Calculated properties

silver fluorosulfonate (#12)
functional: HSE06
theoretical energy gap: 4.67 eV

Na2Ti(OH)6 (#148)
functional: r2SCAN+rVV10
hole effective mass in the ab plane: 10 m0
hole effective mass along the c axis: 8.4 m0

Ag2Ru2O7 (#227)
functional: r2SCAN
abs. cross section per particle volume (small sphere in water, 400–700 nm): 27 μm²/μm³
abs. cross section per particle volume (small sphere in water, 700–1350 nm): 7.1 μm²/μm³

CsRb2NpBr6 (#14)
functional: r2SCAN+U
magnetization: 0.11 T

ScPtCu2 (#59)
functional: r2SCAN
resistivity–mean free path product along the worst axis: 16.9 ×10⁻¹⁶ Ω m²

C12H14N6O (#9)
functional: r2SCAN+rVV10
elastic stiffness constant C11: 22.1 GPa
elastic stiffness constant C12: 4.5 GPa
elastic stiffness constant C13: 7.7 GPa
elastic stiffness constant C22: 19.4 GPa
elastic stiffness constant C23: 9.5 GPa
elastic stiffness constant C33: 20.4 GPa

C12H22ClNO4 (#4)
functional: r2SCAN+rVV10
average net Bader charge per C atom: 0.36 e
average net Bader charge per H atom: 0.10 e
average net Bader charge per O atom: -1.17 e
average net Bader charge per N atom: -1.12 e
average net Bader charge per Cl atom: -0.74 e

Y5GeSe5 (#12)
functional: r2SCAN+rVV10
Y 4d PDOS at EF (states/eV/Y atom): 0.36
Ge 4s PDOS at EF (states/eV/Ge atom): 0.001
Ge 4p PDOS at EF (states/eV/Ge atom): 0.082
Se 4p PDOS at EF (states/eV/Se atom): 0.035

VRh6Pt5 (#65)
functional: r2SCAN
unscreened plasma energy of the conduction electrons: 5.33 eV
minimum unscreened plasma energy over polarizations: 4.81 eV
−Re(ε)/Im(ε) at a wavelength of 633 nm: 0.88
absorptance averaged over the solar spectrum in the opaque limit: 20 %
luminous transmittance T_lum for a 10 nm thin film: 11 %
width of the energy range where the principal components of Re ε differ in sign: 0.00 eV

SrCdAs2O7 (#2)
functional: r2SCAN
elastic stiffness constant C11: 148 GPa
elastic stiffness constant C12: 44.9 GPa
elastic stiffness constant C13: 55.0 GPa
elastic stiffness constant C22: 133 GPa
elastic stiffness constant C23: 40.8 GPa
elastic stiffness constant C33: 122 GPa

ZnGa4Al15 (#123)
functional: r2SCAN
mean atomic volume: 16.0 Å3/atom

CrPt2Cu (I4/mmm)
functional: r2SCAN
Cr 3d PDOS at EF (states/eV/Cr atom): 0.59
Pt 5d PDOS at EF (states/eV/Pt atom): 0.26
Cu 3d PDOS at EF (states/eV/Cu atom): 0.12